Formula & Functional & Shortest C–Al bond length between adsorbate and surface [Å] & Shortest C–Ta bond length between adsorbate and surface [Å] & Longest C-C bond length in the adsorbate [Å] & Largest C-H bond length inside the adsorbate [Å] \\
\hline
CH2CHCC adsorbed on Al-terminated Al3Ta(110) & rev-vdW-DF2 & 1.95 & 2.31 & 1.52 & 1.11 \\